According to r2SCAN, the (10-11) surface of Zr2N2Se (P63/mmc) (9.2 Å film) has a computed direct gap Eg,dir of 1.485 eV.
According to GAM, CaInN (P4/nmm) has a mean atomic volume of 19.3 Å³/atom.
At the r2SCAN+SOC level, Al8 Cr1 (I4/mmm) shows an average DOS within approximately ±0.2 eV of the Fermi level of 0.472 states/eV per atom, a highest spin magnetic moment among all atomic sites of 3.114 μB and a maximum absolute local orbital moment of 0.011 μB.
According to r2SCAN, magnesium sulphide (P63mc) has a ΔEf of -1.66 eV atom⁻¹. In the lab, MgS (niningerite, Fm-3m) shows a formation enthalpy of -348 kJ/mol, or -1.8 eV/atom (298.15 K).
According to r2SCAN, Au substituting for Rh in Rh4GaAl3 (P4/mmm) (1 in 16) has a ΔE_sub of 2.43 eV.
At the HISS level, the (100) surface of MgZnO2 (P-4m2) (8.1 Å film) (remark: doubtful: it includes the strain energy of another functional's geometry) shows an E_surf of 1.29 J/m².
According to rMS-RPBEl, MgGeN2 (I-42d) has a CBM effective mass of 0.24 m_0.
At the r2SCAN+SOC level, Ba2 Ga4 Mg1 Zn3 (P-4m2) shows an average DOS within approximately ±0.4 eV of the Fermi level of 0.486 states/eV per atom.
According to r2SCAN, neutral antisite aluminum on the lanthanum sublattice (Al_La) in Al4 La1 Pd2 Ru1 (R-3m) (cell size N_atoms = 32) has an average DOS within approximately ±0.4 eV of the Fermi level of 0.409 states/eV per atom.
According to PBEsol, a 2D sheet of Ge2 H3 Si10 has a computed direct gap Eg,dir of 1.065 eV.
At the PBEsol level, a neutral missing zinc atom (v_Zn) (next to 10 Zn) in Au1 Sr1 Zn11 (P-1) (cell size N_atoms = 26) shows an average DOS within approximately ±0.4 eV of the Fermi level of 0.362 states/eV per atom.
According to SCAN+rVV10, LiH4PCO3 (P21/c) (remark: doubtful: it includes the strain energy of another functional's geometry) has a ΔEf of -1.40 eV atom⁻¹.